Crystal  Theory  Remark  Shortest distance to an Si atom at the most stable adsorption site [angstrom]  Adatom height at the lowest-energy site, relative to the outermost atom of the clean surface [angstrom]  Bader partial charge at the energetically preferred site [e]  abs(μ_spin) on the adatom (Hirshfeld, lowest site) [Bohr magnetons]
a single Co adatom on Si(111), with one Cl on each top Si atom  r2SCAN+rVV10  the adatom is metastable, as it's lower once it enters or rearranges the surface; it lies within the top layers, so is no ordinary adatom; may depend on the cell and k-mesh  2.27  -2.73  -0.27  0.58